Calculated properties

Calculations on LiEuYSe3 (C2/m, monoclinic) with HSE yield a theoretical band gap of 1.1 eV.